At the DFT (PBE) level, 1T-PdSe2 (P-3m1) (pressure: 3 GPa) shows a near-Fermi-level density of states (DOS, window half-width ≈ 0.2 eV) of 0.417 states/eV per atom and a Fermi-surface average of v_F of 5.899 10⁵ m/s. According to DFT (PBE), PdPtCo2O4 (C2/m) (+3% uniaxial strain along [001]) has a near-Fermi-level density of states (DOS, window half-width ≈ 0.2 eV) of 0.214 states/eV per atom and a tension-positive uniaxial stress of 7.272 GPa. At the PW91 level, SiIn (I-4m2) (pressure: 1 GPa) shows a near-Fermi-level density of states (DOS, window half-width ≈ 0.2 eV) of 0.514 states/eV per atom and a Fermi-surface average of v_F of 10.02 10⁵ m/s. According to DFT (PBE), NbWO4 (Cmmm) (-2.4% biaxial strain in the (100) plane, other dimensions held) has a near-Fermi-level density of states (DOS, window half-width ≈ 0.2 eV) of 0.473 states/eV per atom, a strain energy E_s of 28.56 meV per atom and a mean in-plane stress σ_∥ (positive = tensile) of -17.76 GPa. At the DFT-LDA level, Ti2ZrHf2N5 (Imm2) shows a near-Fermi-level density of states (DOS, window half-width ≈ 0.2 eV) of 0.360 states/eV per atom. At the DFT (PBEsol) level, Sn4Cu3Au (C2/m) (-0.8% biaxial strain parallel to (001)) shows a near-Fermi-level density of states (DOS, window half-width ≈ 0.2 eV) of 0.312 states/eV per atom, a strain energy E_s of 1.219 meV per atom and a mean in-plane stress σ_∥ (positive = tensile) of -1.255 GPa. According to r2SCAN+rVV10, SrCu2Ga (R-3m) (+1% uniaxial strain along [0001]) has a near-Fermi-level density of states (DOS, window half-width ≈ 0.2 eV) of 0.447 states/eV per atom and a Fermi-surface average of v_F of 6.625 10⁵ m/s. At the DFT-LDA level, VCuBr2F (P2/m) (at 2.5 GPa) shows a near-Fermi-level density of states (DOS, window half-width ≈ 0.2 eV) of 0.512 states/eV per atom, a spin polarisation of the electronic states near the Fermi level of 98.36 % and a maximum site-projected spin moment of 2.920 μ_B. According to DFT (PBEsol), InCuO (Cmme) (at 5 GPa) has a near-Fermi-level density of states (DOS, window half-width ≈ 0.2 eV) of 0.139 states/eV per atom. At the vdW-DF level, Cu4CoPtNi2 (P4/mmm) shows a near-Fermi-level density of states (DOS, window half-width ≈ 0.2 eV) of 1.221 states/eV per atom, a spin polarisation of the electronic states near the Fermi level of -65.45 % and a maximum site-projected spin moment of 1.608 μ_B. According to DFT (PBE), CuNaO2 (P4/mmm) has a near-Fermi-level density of states (DOS, window half-width ≈ 0.2 eV) of 1.016 states/eV per atom, a Fermi-surface average of v_F of 2.415 10⁵ m/s and a relative total energy (Cmcm phase taken as zero) of 205.8 meV per atom. At the r2SCAN meta-GGA level, Mn2P (P-62m) (non-spin-polarized) shows a near-Fermi-level density of states (DOS, window half-width ≈ 0.2 eV) of 1.082 states/eV per atom. According to MS2, Hf2Ba2Se3Te3 (P-6m2) (pressure: 2 GPa) has a near-Fermi-level density of states (DOS, window half-width ≈ 0.2 eV) of 0.275 states/eV per atom. According to SCAN, Ti (Fm-3m) has a near-Fermi-level density of states (DOS, window half-width ≈ 0.2 eV) of 1.590 states/eV per atom, a Fermi-surface average of v_F of 3.463 10⁵ m/s and a relative total energy (P6/mmm phase taken as zero) of 76.47 meV per atom. According to r2SCAN meta-GGA, Zr4GaAlC2 (P-6m2) has a near-Fermi-level density of states (DOS, window half-width ≈ 0.2 eV) of 0.313 states/eV per atom. According to DFT-LDA, Ni3Te2 (P21/m) ((001) plane strained biaxially by +1%, remaining dimensions unchanged) has a near-Fermi-level density of states (DOS, window half-width ≈ 0.2 eV) of 0.831 states/eV per atom.